Computed values

We ran r2SCAN meta-GGA on an In atom (neighbours O at 2.10, 2.12, 2.14 and 2.14 Å; nearest metal In at 3.13 Å; 2.18 Å from the defect) with the most spin in its sphere at an O vacancy (charge +1; the missing O was bonded to 2 In, 1 Ga and 1 Zn; nearest metals Ga at 1.9 Å, Zn at 2.0 Å, In at 2.2 Å, In at 2.3 Å and Ga at 3.7 Å) in a-InGaZnO4 (cooling rate 270 K/ps) (remark: not checked against measurements; a learned potential made the glass; it may ionize in a larger cell; this method's Ga and In couplings were 30 to 70% too small in two measured radicals; the isotropic part lacks core polarization; this form is never the stable one in HSE06) and found that its isotropic hyperfine interaction with the indium-115 nucleus is 1457 MHz, its ¹¹⁵In A-tensor principal value (smallest by absolute value) is 1434 MHz, its ¹¹⁵In hyperfine coupling tensor principal component (intermediate in magnitude) is 1435 MHz and its ¹¹⁵In A-tensor principal value (largest by absolute value) is 1501 MHz. When an In atom (with a share of the trapped electrons; neighbours O at 2.24, 2.26, 2.29, 2.30 and 2.34 Å; nearest metal Ga at 2.61 Å; 2.34 Å from the defect) at interstitial H (charge -1; as a hydroxyl; nearest metals In at 2.3 Å, In at 2.4 Å, In at 2.4 Å, In at 2.8 Å and In at 2.9 Å) in amorphous In-Ga-Zn oxide (In:Ga:Zn = 3:1:2) is calculated with r2SCAN meta-GGA (remark: a learned potential made the glass; it may ionize in a larger cell; metals trap two of the electrons, and in HSE06 such forms are almost never as stable as charge +1), the increase in s-electron count within the atomic sphere relative to the same atom without the defect is 0.12. When a C atom (in C8H10O2Ru; bonded to 3 C and Ru; one of 2 alike) of the adsorbed product of the step Ru(dmbd)(CO)3 → Ru(dmbd)(CO)2* + CO* (dmbd = 2,3-dimethylbutadiene) on clean TiN(100) surface (at a coverage of 0.86/nm²) is calculated with r²SCAN+rVV10 (remark: the product may have lower forms), the shortest C–C bond is 1.42 Å, the length of the longest carbon–carbon bond is 1.50 Å, the carbon–ruthenium bond length is 2.29 Å and the z coordinate relative to the highest non-hydrogen atom of the slab without adsorbate is 4.7 Å. When a substitutional Si impurity at the Ga site neighboring a substitutional Fe impurity at the Ga site in wurtzite gallium mononitride (charge +1, C1 symmetry, local vibrational mode: the 6th highest of 7, in a phonon gap) is calculated with r2SCAN meta-GGA (remark: its lab check passed, but had no case like this), the mode frequency (harmonic) is 397 cm^-1 and the harmonic LVM frequency ω with ³⁰Si instead of ²⁸Si as the defect Si atom is 391 cm^-1.